Within PET-OMat-S (machine-learned potential), Ag<sub>3</sub>LiPd<sub>4</sub>Zr<sub>4</sub> (No. 44) is found to have a volume of 18.1 Å³/atom.
BeCuP (R-3m) was studied in r2SCAN, where its volume equals 12.5 Å³/atom.